Simulation summary

Compound; Case; Method; Remark; ΔE_B(O 1s) with respect to the pristine-film O average [eV]
non-crystalline InGaZnO4 formed by cooling at 270 kelvin per picosecond; "O atom (of a hydroxyl; neighbours Zn at 1.95 Å (which has 4 O), Zn at 2.24 Å (5 O), In at 2.25 Å (6 O); H at 0.967 Å; 0.97 Å from the defect) at interstitial H (charge -1; as a hydroxyl; nearest metals Zn at 2.4 Å, Zn at 2.4 Å, In at 2.5 Å, Ga at 2.6 Å and In at 2.6 Å)"; HSE06 ΔSCF on r2SCAN geometries; "a learned potential made the glass; metals trap two of the electrons, and in HSE06 such forms are almost never as stable as charge +1; without the cell's charged background, about 0.2 eV higher per unit of positive charge"; 0.97